Calculations on a neutral gallium vacancy (V_Ga) (next to 3 As and 1 P) in Ga3Al4P6As [R3m, #160] (56-atom cell, from the pure elements) with HSE06 hybrid DFT (remark: doubtful: it includes the strain energy of another functional's geometry) yield a formation enthalpy of 4.18 eV. Calculations on α-BiFeO3 with r²SCAN+rVV10 yield a computed largest energy gap near the Fermi level of 1.925 eV and a computed electronic gap between occupied and empty levels of 1.925 eV. With DFT (PBEsol), we obtain for a neutral titanium antisite on the aluminum site (Ti_Al) in TiNb5Al2C4 [P-3m1, #164] (48-atom cell) a DOS near EF (about ±0.4 eV) of 0.351 states/eV per atom. Calculations on a (100) film of ZrCoBC (about 10 Å thick (on the ordered crystal's own axes), with Fe for the outermost Co) with DFT (PBEsol) yield a net magnetic moment μ of 0.14 μB/atom.